Simulation summary

- gas-phase reaction GaMe2(hmds) → GaMe2 + hmds, hmds: bis(trimethylsilyl)amido: ωB97M(2)//PBE0-D3(BJ) (remark: not checked against measurements) bond dissociation energy at 298 K (as an enthalpy) 413.6 kJ/mol
- adsorbate-free Mo(110), C atom (bonded to 3 H and S) of intact adsorbed MeSO3H, coverage 0.89 per nm²: r²SCAN ΔSCF on r²SCAN+rVV10 geometries (remark: its lab check passed, but had no case like this; at best metastable, as a reacted form is lower; the hole is probably overscreened in this small cell; a charge-transfer final state, so the main line may lie higher) C 1s binding energy (referenced to the Fermi level, calibrated to one measured line) 287.29 eV
- an isolated pair of neutral Na and Rh atoms, lowest electronic state found, relative to the separate atoms: scalar-relativistic LDA (remark: not checked against measurements) pair potential V(r) at r = 1.8 Å 0.857 eV, pair potential V(r) at r = 2 Å -0.576 eV, pair potential V(r) at r = 2.2 Å -1.508 eV, pair potential V(r) at r = 2.4 Å -1.899 eV
- HfZrO4 [Pc], C on O's site next to interstitial H, polar orthorhombic phase, Hf and Zr in alternate (001) planes, charge 0, spin 1/2, on the O site with 2 Hf and 1 Zr at a mean 2.11 Å, about C1 symmetry, nucleus: Hf with 6 O at 2.07 to 2.23 Å, 1 C at 2.15 Å and 1 H at 2.54 Å, 2.15 Å from the atom with the most spin: PBEsol on HSE06 geometries (remark: this charge is never the stable one; the isotropic part lacks core polarization) isotropic component of the ¹⁷⁷Hf hyperfine tensor -20.5 MHz, dipolar ¹⁷⁷Hf hyperfine coupling constant T (A∥ = a_iso + 2T) 1.31 MHz
- aqueous cleavage of the Ge-F bond of [GeF5-F]²⁻ by acid hydrolysis with H3O⁺, 3 further explicit waters, etchant at 1 mol/L, an alternative to the lowest path found, dissociative path: ωB97M-V/SMD//B3LYP-D4 (remark: this method missed its lab check; the vibrations don't confirm a saddle) Gibbs free energy barrier at 25 °C (largest rise from the reactants or any preceding minimum) 76.9 kJ/mol
- gas-phase dissociative ionization e⁻ + CoCp(C2H4)2 → CoCp(C2H4)⁺ + C2H4 + 2 e⁻: r²SCAN-D4//ωB97X-D3(BJ) (remark: not checked against measurements; the double hybrid and the other functionals disagree) thermochemical threshold at 0 K 7.98 eV
- α-cristobalite SiO2(101) surface with 4.9 Cl atoms per nm², HfCl4 adsorbed, 1.63 nm² cell: r²SCAN+rVV10 adsorption-induced change in cell dipole moment, positive with the positive end outward -0.24 e Å, ZPVE contribution to the adsorption energy 0.02 eV, entropy change on adsorption (harmonic approximation, 250 °C, 1 bar) -164 J/(mol K)
- gaseous GaMe(NHtBu)⁺, singlet, cation of: (tert-butylamido)(methyl)gallium: ωB97X-D3(BJ) Hirshfeld charge on Ga 0.77 e, Hirshfeld (stockholder) charge of the coordinated methyl group 0.07 e, Hirshfeld charge on the tert-butylamido ligand 0.16 e